Calculated properties

Q: What does r2SCANh give for Cd2 S3 Se2 Zn3 [R3m] (+1.5% uniaxial deformation along [0001])?
A: The calculated direct gap Eg,dir is 2.249 eV.